Computed values

According to rev-vdW-DF2, the band of the up-and-down vibration of H bonded to three Mo (mixed with the in-plane vibration of H bonded to three Mo; the higher in wavenumber of 2 such; one mode per cell) at the reacting site after the step SiH3* → SiH2* + H* (earlier: SiH4 dissociates at its bond to H) on clean Mo(110) (computational cell 1.1 nm² in area) (remark: such values missed their lab check in r2SCAN+rVV10; the product may have lower forms) has an ω_harm of 1175 1/cm.
At the PBEsol ΔSCF on r²SCAN+rVV10 geometries level, a C atom (in CHO2; bonded to H and 2 O) of reacted HCOOH (split into CHO2 (on Hf) and H (on O)) on F/a-HfO2 at 6.7 F atoms nm⁻² (adsorbed at a surface density of 0.84 × 10¹⁴ per cm²) (remark: not checked against measurements; one small patch, and a learned potential made the glass; the surface is metastable, as it has a lower form; other products may be lower; less sure, as electrons probably drifted into a level that the hole pulls down) shows a C 1s XPS chemical shift with respect to C bound to H and 2 O in gas-phase HCOOH of -1.68 eV.
According to r²SCAN on HSE06 geometries, N on O's site next to Na on Mg's site in MgO in Fm-3m (charge +3, spin 1/2, about C1 symmetry, nucleus: Mg with 5 O at 1.87 to 2.47 Å and 1 N at 1.96 Å, 1.96 Å from the atom with the most spin) (remark: the isotropic part lacks core polarization) has an A_iso(²⁵Mg) of -6.61 MHz and an anisotropic ²⁵Mg hyperfine coupling constant b (A∥ = a + 2b) of -1.52 MHz.
According to rev-vdW-DF2, the reaction Ir(CH2CHCHCH2)(Cp)* → Ir(CH2CHCHCH2)* + (Cp)* on Ir(100) (remark: this method puts whole depositions too far uphill) has a Δ_rE for separately adsorbed species of -4.43 eV.
According to harmonic transition-state theory on RPBE//rev-vdW-DF2, the reaction CH* → C* + H* on Sc/Si-terminated ScSi(010) (axes c < a < b) has a lg(k_fwd/s⁻¹) at 200 °C of 0.3, a lg(k_fwd/s⁻¹) at 300 °C of 2.5, a lg(k_fwd/s⁻¹) at 400 °C of 4.1 and a log10 of the site-normalized backward rate constant in s⁻¹ at unit coverages, 300 °C of 8.3.
According to HSE06, the As_N–Cd_Ga pair in gallium mononitride (charge 0, spin 1/2, about Cs symmetry, nucleus: Ga with 3 N at 1.92 to 1.94 Å and 1 As at 2.27 Å, 2.27 Å from the atom with the most spin, mean of 2 alike) (remark: the isotropic part lacks core polarization) has an A_iso(⁶⁹Ga) of -47.7 MHz and a ⁶⁹Ga anisotropic hyperfine parameter b (A∥ = a + 2b) of 2.42 MHz.
According to PBEsol on r²SCAN+rVV10 geometries, a free-standing (001) film of 4 cation layers cut from tetragonal (P42/nmc) ZrO2 (indexed on a 3.6 × 3.6 × 5.2 Å cell, with 2 H2O taken up on each face per 26 Å² cell) (remark: the same calculation in r2SCAN+rVV10 missed its lab check; it may have no barrier to the lower form; only metastable) has a surface energy σ (mean of both faces, relative to the crystal and free H2O at 0 K) of -0.06 J/m^2 and an energy of adsorption on the initially bare film, per H2O (negative when energetically favoured) of -1.125 eV.
According to PBEsol on r²SCAN geometries, an excess Zr atom in non-crystalline Si3N4 (in the 0 charge state, mean over the most stable site of each cell) (remark: not checked against measurements; a learned potential made the glass; the guest binds to a flaw of the glass in some cells) has an E_sol vs. bulk Zr of -0.40 eV and an incorporation energy relative to an isolated Zr atom of -7.19 eV.